Calculated properties

- CrW2 in C2/m, on the lattice of VW2: PBEsol density of states within about 0.2 eV of the Fermi energy 0.600 states/eV per atom
- LuScGe2 in Amm2: WC density of states within about 0.2 eV of the Fermi energy 0.484 states/eV per atom, mean magnitude of the group velocity on the Fermi surface 4.742 10⁵ m/s
- LaPdSi in P-6m2, +2.4% strain applied along the [1-100] axis: HSE06 density of states within about 0.2 eV of the Fermi energy 0.583 states/eV per atom, mean magnitude of the group velocity on the Fermi surface 4.895 10⁵ m/s, strain energy per atom 3.581 meV atom⁻¹, uniaxial stress (+ tensile, − compressive) 1.817 GPa
- Ti3Cu in Fm-3m: LDA density of states within about 0.2 eV of the Fermi energy 1.493 states/eV per atom, mean magnitude of the group velocity on the Fermi surface 2.018 10⁵ m/s, largest single-site spin moment (m_max) 0.000 μB